{"formula": "Cd6HgSe7", "sg": "R3m", "case": "neutral Se vacancy (site 1 of 7), 42-atom cell, from the pure elements", "xc": "optB88-vdW", "remark": "doubtful: it includes the strain energy of another functional's geometry", "formation enthalpy [eV]": 2.23}